DFT results

Within r2SCAN with HSE06 band edges, Zr/BeTe (001) (remark: this method failed a lab check: a barrier's change between two contacts on one III–V crystal; this method failed a lab check: a barrier's change between two nitrides or other such compounds on Si or Ge) is found to have a Schottky barrier height for electrons of 1.89 eV and a Schottky barrier height for holes of 0.522 eV.
the junction between GaSb$_{0.125}$As$_{0.875}$ and Al$_{0.5625}$In$_{0.4375}$P, coherently strained to (001)-oriented GaAs was studied in HSE06 + SOC, where its E$_{c}$(Al0.5625In0.4375P) - E$_{c}$(GaSb0.125As0.875) equals 0.102 eV, its E$_{v}$(GaSb0.125As0.875) - E$_{v}$(Al0.5625In0.4375P) equals 1.02 eV, its computed bandgap of GaSb0.125As0.875 equals 1.06 eV and its computed bandgap of Al0.5625In0.4375P equals 2.18 eV.
Sc$_{5}$HfN$_{5}$ [C2/m, no. 12] was studied in DFT-r2SCAN, where its shear modulus equals 146 GPa and its tensile modulus equals 350 GPa.
Within r2SCAN+rVV10 with HSE06 band edges, P42/mnm ZnF2(100) on F-43m SiGe(110) is found to have an E$_{v}$(ZnF$_{2}$) - E$_{v}$(SiGe) of -4.73 eV and an E$_{c}$(ZnF$_{2}$) - E$_{c}$(SiGe) of 0.415 eV.
Within r2SCAN+rVV10, In (101)/BAs (110), fit 3 (remark: this method failed a lab check: work of separation) is found to have a work of separation (WoS) of 1.09 J/m2.
Pd2Si on CdS(000-1) was studied in DFT-r2SCAN, where its specific interfacial energy equals 1.02 J/m2.
Within DFT-r2SCAN, Sr/InAs (001) is found to have a specific interfacial energy of -3.70 J/m2.
Within DFT-PBEsol, Li$_{2}$TaIr$_{4}$Al [P4/mmm, no. 123] is found to have a crystallographic density D$_{x}$ of 15.41 g cm⁻³, an energy relative to the most stable decomposition products of 17 meV atom⁻¹ and a D(E$_{F}$) of 0.32 per eV per atom.
W$_{2}$C (010)/LiNbO$_{2}$ (0001) was studied in r2SCAN+rVV10 (remark: this method failed a lab check: work of separation), where its work of separation (WoS) equals 1.21 J/m2.
W (110) in contact with BeO (11−20) (wurtzite type) was studied in r2SCAN+rVV10, where its interfacial distance equals 2.20 Å.
KF (100)/Ba$_{2}$CaWO$_{6}$ (001) was studied in r2SCAN+rVV10, where its work of separation (WoS) equals 0.610 J/m2, its closest atomic contact across the interface equals 2.20 Å and its potential step due to the interface dipole equals -2.03 eV.
Within DFT-r2SCAN, Hf$_{4}$Os$_{3}$Zn [Im-3m, no. 229] is found to have a crystallographic density D$_{x}$ of 16.26 g cm⁻³, an energy relative to the most stable decomposition products of 11 meV atom⁻¹, a crystal binding energy relative to isolated atoms of 7.05 eV/atom and a D(E$_{F}$) of 0.11 per eV per atom.